Computed values

Calculations on MgTi$_2$O$_4$ [R3m, No. 160] with r²SCAN yield a minimum ħω_p over polarizations of 0.19 eV, a second-highest principal plasma energy divided by the highest of 1, a solar absorption efficiency of a flat surface of 65 %, a visible light transmittance of a film 10 nm thick of 97 %, a −ε$_1$/ε$_2$ at 633 nm of 0.83 and a reflectance at 633 nm of 25 %.

With r²SCAN, we obtain for Y$_3$SnN [Pm$\bar{3}$m, No. 221] a minimum ħω_p over polarizations of 4.18 eV, a second-highest principal plasma energy divided by the highest of 1, a solar absorption efficiency of a flat surface of 52 %, a visible light transmittance of a film 200 nm thick of 0.00 %, a −ε$_1$/ε$_2$ at 555 nm of 0.00 and a reflectance at 555 nm of 25 %.

With r²SCAN, we obtain for D019 yttrium trialuminide [P6$_3$/mmc, No. 194] (wavelength: 633, thickness: 10) a minimum ħω_p over polarizations of 3.61 eV, a second-highest principal plasma energy divided by the highest of 0.63, a reflectance at 633 nm of 57 %, a −ε$_1$/ε$_2$ at 633 nm of 0.00, a CIELAB L* of 81 and a redness (a*) of -1.

Calculations on Ho$_5$S$_7$ [C2/m, No. 12] with r²SCAN yield a minimum ħω_p over polarizations of 0.98 eV, a second-highest principal plasma energy divided by the highest of 0.46, a solar absorption efficiency of a flat surface of 77 %, a visible light transmittance of a film 10 nm thick of 87 %, a −ε$_1$/ε$_2$ at 633 nm of 0.00 and a reflectance at 633 nm of 14 %.

With GGA-PBEsol, we obtain for Sc3Sb2Se [Immm] (wavelength: 555, thickness: 200) a minimum ħω_p over polarizations of 3.44 eV, a second-highest principal plasma energy divided by the highest of 1, a reflectance at 555 nm of 43 %, a −ε$_1$/ε$_2$ at 555 nm of 0.00, a CIELAB L* of 71.4 and a redness (a*) of 1.

Calculations on rock-salt scandium monoselenide with r²SCAN yield a minimum ħω_p over polarizations of 6.01 eV, a second-highest principal plasma energy divided by the highest of 1, a solar absorption efficiency of a flat surface of 36 %, a visible light transmittance of a film 200 nm thick of 1 %, a −ε$_1$/ε$_2$ at 555 nm of 0.95 and a reflectance at 555 nm of 48 %.

Calculations on Tm4NiAl [F-43m] (wavelength: 365, thickness: 10) with r²SCAN yield a minimum ħω_p over polarizations of 1.79 eV, a second-highest principal plasma energy divided by the highest of 1, a reflectance at 365 nm of 55 %, a −ε$_1$/ε$_2$ at 365 nm of 0.54, a CIELAB L* of 78 and a redness (a*) of -1.

Calculations on Ba2ScAs2 [Ibam] (wavelength: 633, thickness: 10) with GGA-PBEsol yield a minimum ħω_p over polarizations of 1.88 eV, a second-highest principal plasma energy divided by the highest of 0.91, a reflectance at 633 nm of 29 %, a −ε$_1$/ε$_2$ at 633 nm of 0.00, a CIELAB L* of 63 and a redness (a*) of -2.

Calculations on CaY3Se4 [I4/mmm] with r2SCAN+rVV10 yield a minimum ħω_p over polarizations of 3.22 eV, a second-highest principal plasma energy divided by the highest of 1, a solar absorption efficiency of a flat surface of 36 %, a visible light transmittance of a film 10 nm thick of 86 %, a −ε$_1$/ε$_2$ at 633 nm of 2.21 and a reflectance at 633 nm of 70 %.

With r²SCAN, we obtain for ZrCuSn$_2$ [P4/nmm, No. 129] (wavelength: 633, thickness: 10) a minimum ħω_p over polarizations of 3.57 eV, a second-highest principal plasma energy divided by the highest of 1, a reflectance at 633 nm of 54 %, a −ε$_1$/ε$_2$ at 633 nm of 0.00, a CIELAB L* of 78 and a redness (a*) of 1.

Calculations on NaBaB12 [Fm-3m] with r²SCAN yield a minimum ħω_p over polarizations of 3.62 eV, a second-highest principal plasma energy divided by the highest of 1, a solar absorption efficiency of a flat surface of 63 %, a visible light transmittance of a film 10 nm thick of 90 %, a −ε$_1$/ε$_2$ at 633 nm of 0.00 and a reflectance at 633 nm of 8 %.

With GGA-PBEsol, we obtain for LaMg2Bi2 [P-3m1] (wavelength: 633, thickness: 10) a minimum ħω_p over polarizations of 1.26 eV, a second-highest principal plasma energy divided by the highest of 1, a reflectance at 633 nm of 48 %, a −ε$_1$/ε$_2$ at 633 nm of 0.00, a CIELAB L* of 73 and a redness (a*) of 1.